First-principles data

BaY₂NiO₅ [Immm], double counting: following, kelvin: 600 / PBEsol+DMFT at 600 K / magnetic ions' share of the states at the poorer edge of that gap 0.0 %
K₂ZnPdF₆ [Fm3̄m] / HSE06 hybrid DFT / computed least direct gap 3.48 eV